Simulation summary

- LaSnO (R-3m, rhombohedral), temperature: 300: r2SCAN phonon thermal conductivity along the c axis at 300 K from r2SCAN Boltzmann transport calculations 3.86 W m-1 K-1